Simulation summary

Formula & Symmetry & Case & Theory & Remark & Result \\
\hline
Li$_{2}$B$_{2}$Se$_{3}$S & C2 & - & DFT-PBEsol & - & static relative permittivity 8.5 \\
AuCuTeSe$_{3}$ & P2$_{1}$/m & Te-site Sb (SbTe), substituted fraction x = 1/4 & DFT-r2SCAN & - & calculated energy gap between occupied and unoccupied states 0.000 eV \\
TiTa$_{2}$Mo & Immm & - & DFT (LDA) & doubtful: it includes the strain energy of another functional's geometry & ΔH$_{f}$ -0.05 eV atom⁻¹ \\
NiZrF$_{6}$ & R$\bar{3}$ & neutral Zr vacancy (VZr), simulation box of 32 atoms & HLE16 & doubtful & net μ$_{spin}$ per cell 12 μ_B; highest spin magnetic moment among all atomic sites 1.898 μ_B \\
RuAl$_{6}$Si$_{2}$ & P$\bar{6}$2m & (10$\bar{1}$0) facet, thickness t = 17.5 Å & HISS & - & density of electronic states g(E) within roughly 0.2 eV on either side of the Fermi level 0.165 states/eV per atom \\
Ga2AlP3 & P3m1 & neutral Al vacancy (site 1 of 2), 36-atom cell, from the pure elements & PET-OMat-S (machine-learned potential) & - & formation enthalpy 4.75 eV \\
SnGe$_{4}$Si$_{7}$ & P3m1 & neutral Sn antisite on the Si site (SnSi) (site 5 of 7), supercell size: 36 atoms, reference: pure elements & PET-OMat-S (machine-learned potential) & - & formation enthalpy 0.22 eV \\
monoclinic aluminum niobate & - & Al-site Zr (ZrAl), substituted fraction x = 1/6 & r2SCAN+rVV10 & doubtful: it includes the strain energy of another functional's geometry & substitutional energy 0.49 eV \\